Computed values

HgCs₂Cl (space group Cmcm) | r²SCAN+rVV10 | states at Fermi level with spin-orbit coupling: 0.53 per eV per atom
SnRh₂Ni₈ (space group C2/m) | DFT-r2SCAN | states at Fermi level with spin-orbit coupling: 1.09 per eV per atom